gas-phase dissociative electron attachment e⁻ + Cu(acac)(SMe2) → Cu(acac)⁻ + Me2S, acac: acetylacetonato
functional: B2GP-PLYP-D3(BJ)//ωB97X-D3(BJ)
remark: not checked against measurements
0 K thermochemical limit for the reaction: 1.12 eV